{"compound": "Hf2MgO5", "space_group": "Cmcm, orthorhombic", "method": "DFT-r2SCAN", "electrons per atom (filled shells, Hf 5d)": 1.7, "band centre from the valence band top (filled shells, Hf 5d) [eV]": -2.92, "electrons per atom (filled shells, O 2p)": 5.1, "band centre from the valence band top (filled shells, O 2p) [eV]": -1.92}
{"compound": "Hf10Sb4SnV", "space_group": "I422, tetragonal", "method": "DFT-r2SCAN", "electrons per atom (filled shells, Sn 5p)": 3.1, "band centre from the Fermi level (filled shells, Sn 5p) [eV]": -3.32, "electrons per atom (filled shells, Sb 5s)": 1.4, "band centre from the Fermi level (filled shells, Sb 5s) [eV]": -10.57, "electrons per atom (filled shells, Sb 5p)": 3.6, "band centre from the Fermi level (filled shells, Sb 5p) [eV]": -3.99}
{"compound": "AsCuO4", "space_group": "C2/c, monoclinic", "method": "DFT-r2SCAN", "electron density of states mass [m_e]": 6.0, "effective density of conduction states at 300 K [per cm³]": 3.7e+20, "distance to the next conduction band [eV]": 0.08, "hole mass [m_e]": 4.2, "hole density of states mass [m_e]": 5.5, "effective density of valence states at 300 K [per cm³]": 3.2e+20}
{"compound": "HfH2Po", "space_group": "R3m", "method": "DFT-r2SCAN", "volume [Å³ per atom]": 14.7}